[revPBE] MnFe6Co (space group I4/mmm) (remark: doubtful: it includes the strain energy of another functional's geometry): relative energy taking the P4/mmm atomic ordering with 0% unlike-species pairs as zero = 9.540 meV per atom